Simulation summary

When a neutral Ca vacancy in Ca3InP3 (Pnma) (site 4c at 0.27 0.25 0.29, Ca-rich) is calculated with r²SCAN, the unrelaxed defect formation energy is 4.99 eV and the change in net magnetisation is 0.0 Bohr magnetons. We ran r2SCAN+rVV10 on a neutral O vacancy in Bi3O2S3 (I4/mmm) (O-rich) and found that its unrelaxed defect formation energy is 3.90 eV and its change in net magnetisation is 0.0 Bohr magnetons. We ran r²SCAN on a neutral O vacancy in monoclinic magnesium wolframate (site 4g at 0.28 0.39 0.06, O-rich) and found that its unrelaxed defect formation energy is 5.81 eV and its change in net magnetisation is 0.0 Bohr magnetons. When a neutral In vacancy in Ba2BiInS5 (Cmc21) (In-rich) is calculated with r2SCAN+rVV10, the unrelaxed defect formation energy is 5.90 eV and the change in net magnetisation is 1 Bohr magnetons. We ran r²SCAN on a neutral Sr vacancy in magnetoplumbite-type strontium dodecaaluminate (Sr-rich) and found that its unrelaxed defect formation energy is 11.34 eV. When a neutral Pt vacancy in PtTe (R-3m) (Pt-rich) is calculated with r2SCAN+rVV10, the unrelaxed defect formation energy is 2.39 eV and the change in net magnetisation is 0.0 Bohr magnetons. When a neutral Au vacancy in LaAuAl (Pnma) (Au-rich) is calculated with r²SCAN (remark: ends as Al on Au's site beside a vacancy of Al), the unrelaxed defect formation energy is 2.93 eV. When a neutral O vacancy in AgNO3 (lunar caustic) (R3c) (O-rich) is calculated with r²SCAN, the unrelaxed defect formation energy is 1.46 eV and the change in net magnetisation is 0.0 Bohr magnetons. When a neutral Zn vacancy in Mg3ZnTe4 (P-43m) (Zn-rich) is calculated with r2SCAN+rVV10, the unrelaxed defect formation energy is 3.39 eV and the change in net magnetisation is 2 Bohr magnetons. We ran r²SCAN on a neutral Pt vacancy in YPt4In4 (P63/mmc) (site 4f at 1/3 2/3 0.09, Pt-rich) and found that its unrelaxed defect formation energy is 1.70 eV and its change in net magnetisation is 0.0 Bohr magnetons. We ran r²SCAN on a neutral N vacancy in InTi4N3 (P63/mmc) (site 2a at 0 0 0, N-rich) and found that its unrelaxed defect formation energy is 3.69 eV and its change in net magnetisation is 0.0 Bohr magnetons. When a neutral Ca vacancy in Ca5Ge2N6 (C2/m) (site 4h at 0 0.25 0.5, Ca-rich) is calculated with r²SCAN, the unrelaxed defect formation energy is 6.42 eV and the change in net magnetisation is 2 Bohr magnetons. We ran r²SCAN on a neutral vanadium vacancy in YVO4 (yttrium vanadate) (I41/amd) (V-rich) and found that its unrelaxed defect formation energy is 17.44 eV and its change in net magnetisation is 1 Bohr magnetons. We ran r²SCAN on a neutral O vacancy in ZnTa2O6 (zinc tantalate) (P42/mnm) (site 4f at 0.31 0.31 0, O-rich) and found that its unrelaxed defect formation energy is 6.67 eV and its change in net magnetisation is 0.0 Bohr magnetons. When a neutral Al vacancy in cubic lanthanum aluminium oxide (Al-rich) is calculated with r²SCAN, the unrelaxed defect formation energy is 14.34 eV and the change in net magnetisation is 1 Bohr magnetons. When a neutral C vacancy in V2C (vanadium hemicarbide) (Pbcn) (C-rich) is calculated with r²SCAN, the unrelaxed defect formation energy is 2.88 eV and the change in net magnetisation is 0.0 Bohr magnetons.